Formula  Method  Remark  Thermodynamic threshold (T = 0 K) [eV]
gas-phase dissociative electron attachment e⁻ + SnH3(SMe) → SnH2(SMe) + H⁻  r²SCAN-D4//ωB97X-D3(BJ)  not checked against measurements  2.25
gas-phase dissociative ionization e⁻ + BH(OMe) → BH⁺ + OCH3 + 2 e⁻  ωB97M-V//ωB97X-D3(BJ)  not checked against measurements  14.74
SnCl2 + Cl⁻ channel of DEA to gaseous SnCl3  ωB97M-V//ωB97X-D3(BJ)  not checked against measurements  -1.74
the gas-phase ion-pair formation e⁻ + NClBr → NCl⁺ + Br⁻ + e⁻  r²SCAN-D4//ωB97X-D3(BJ)  not checked against measurements  9.22
electron-impact fragmentation of PbI3 gas into a rearranged PbI2⁺ cation and the atomic anion I⁻  PBE0-D3(BJ)//ωB97X-D3(BJ)  not checked against measurements  6.27
gas-phase dissociative electron attachment e⁻ + SnH3(NEt2) → SnH3 + NEt2⁻  r²SCAN-D4//ωB97X-D3(BJ)  not checked against measurements  1.62
the gas-phase ion-pair formation e⁻ + Ga(vinyl)2 → Ga(vinyl)⁺ + C2H3⁻ + e⁻  CCSD(T)//ωB97X-D3(BJ)  not checked against measurements  9.04
NH2⁻ + AlF(NH2) fragmentation channel in DEA to gaseous AlF(NH2)2  CCSD(T)//ωB97X-D3(BJ)  not checked against measurements  3.89
Ru(CO)2⁻ formation from gaseous Ru(CO)2(NH3) by electron-induced dipolar dissociation with loss of NH3⁺  ωB97M-V//ωB97X-D3(BJ)  not checked against measurements  10.31
gas-phase dissociative ionization e⁻ + BMe(NEt2) → BMe⁺ + NEt2 + 2 e⁻  ωB97M-V//ωB97X-D3(BJ)  not checked against measurements  12.76
ion-pair production in the gas phase (e + SOBr → SO⁺ + Br⁻ + e)  ωB97M-V//ωB97X-D3(BJ)  not checked against measurements  8.80
gas-phase dissociative electron attachment e⁻ + ZnEt(OMe) → Zn(OMe)⁻ + C2H5  r²SCAN-D4//ωB97X-D3(BJ)  not checked against measurements  1.12